With HSE06-D3(BJ)//r2SCAN+rVV10, we obtain for the reaction Zr(C2H5)* + F* + C2H6(g) → Zr(C2H5)2* + HF(g) at the added Zr atom (originally bonded to 6 F) on β-ZrF<sub>4</sub>(100) with one additional formula unit of ZrF<sub>4</sub> (lateral cell area of 1.54 nm²) (remark: not checked against measurements) a reaction energy of the ligand's uptake of 2.20 eV. With ωB97M-V//r2SCAN+rVV10, we obtain for the reaction Al* + F* + H(Me2amd)(g) → Al(Me2amd)* + HF(g) (Me2amd = N,N'-dimethylacetamidinate) at a top Al atom (originally bonded to 2 O and 2 F) on amorphous-phase Al<sub>2</sub>O<sub>3</sub>, θ(F) = 7.2 nm⁻² (lateral cell area of 1.11 nm²) (remark: not checked against measurements; one patch of a glass that a learned potential made; the surface is metastable, as it has a lower form) a reaction energy of the ligand's uptake of -0.32 eV. Calculations on the reaction Ni(PMe3)* + PMe3(g) → Ni(PMe3)2* at the added Ni atom (originally bonded to 4 Cl) on NiCl2(10-14) with one added NiCl2 unit (1.44 nm² cell) with HSE06-D3(BJ)//r2SCAN+rVV10 (remark: not checked against measurements; another spin state is close in energy) yield a reaction energy of the ligand's uptake of -1.16 eV. Calculations on the reaction Zr* + F* + Hacac(g) → Zr(acac)* + HF(g) at a top Zr atom (originally bonded to 6 F) on a-ZrF<sub>4</sub> (lateral cell area of 1.39 nm²) with ωB97M-V//r2SCAN+rVV10 (remark: not checked against measurements; one site of one small amorphous model) yield a reaction energy of the ligand's uptake of -0.81 eV. With rev-vdW-DF2//r2SCAN+rVV10, we obtain for the reaction Ba* + F* + HI(g) → BaI* + HF(g) at a top Ba atom (originally bonded to 7 F) on BaF<sub>2</sub> (111) (lateral cell area of 1.48 nm²) (remark: not checked against measurements) a reaction energy of the ligand's uptake of -0.24 eV. Calculations on the reaction Hf(hfac)3* + F* + Hhfac(g) → Hf(hfac)4* + HF(g) at a top Hf atom (originally bonded to 6 F) on a-HfOF<sub>2</sub> (lateral cell area of 1.39 nm²) with HSE06-D3(BJ)//r2SCAN+rVV10 (remark: not checked against measurements; a state may be metastable; crowded by its periodic images; one site of one small amorphous model) yield a reaction energy of the ligand's uptake of 0.70 eV. With HSE06-D3(BJ)//r2SCAN+rVV10, we obtain for the reaction HfCl2* + F* + SiCl4(g) → HfCl3* + SiFCl3(g) at a top Hf atom (originally bonded to 5 F and 1 O) on amorphous HfO2 with 6.7 F per nm² (1.19 nm² cell) (remark: not checked against measurements; a state may be metastable; one patch of a glass that a learned potential made; the surface is metastable, as it has a lower form) a reaction energy of the ligand's uptake of -0.32 eV. With ωB97M-V//r2SCAN+rVV10, we obtain for the reaction Al(acac)* + F* + Hacac(g) → Al(acac)2* + HF(g) at a top Al atom (originally bonded to 5 F) on 5-fold site of α-AlF<sub>3</sub>(01-12) (lateral cell area of 1.92 nm²) (remark: not checked against measurements; a state may be metastable) a reaction energy of the ligand's uptake of 0.17 eV. With HSE06-D3(BJ)//r2SCAN+rVV10, we obtain for the reaction Sc* + F* + Al(CH3)3(g) → Sc(CH3)* + AlF(CH3)2(g) at a top Sc atom (originally bonded to 6 F) on ScF<sub>3</sub>(100) surface at a six-coordinate site (lateral cell area of 1.62 nm²) (remark: not checked against measurements) a reaction energy of the ligand's uptake of 0.51 eV. Calculations on the reaction MgCl2(NH3)* + NH3(g) → MgCl2(NH3)2* at a top Mg atom (originally bonded to 5 O) on pristine MgO(100) surface (lateral cell area of 1.41 nm²) with HSE06-D3(BJ)//r2SCAN+rVV10 (remark: not checked against measurements; a state may be metastable) yield a reaction energy of the ligand's uptake of -0.51 eV. With r2SCAN+rVV10, we obtain for the reaction Ca* + F* + HBr(g) → CaBr* + HF(g) at a top Ca atom (originally bonded to 7 F) on CaF<sub>2</sub> (111) (lateral cell area of 1.52 nm²) (remark: not checked against measurements) a reaction energy of the ligand's uptake of -0.27 eV. Calculations on the reaction In* + F* + CH3OH(g) → In(OCH3)* + HF(g) at a top In atom (originally bonded to 3 O and 3 F) on fluorinated (111)-oriented slab of bixbyite In<sub>2</sub>O<sub>3</sub> with 3.4 × 10¹⁴ fluorine atoms per cm² (lateral cell area of 1.78 nm²) with RPBE//r2SCAN+rVV10 (remark: not checked against measurements) yield a reaction energy of the ligand's uptake of 0.26 eV.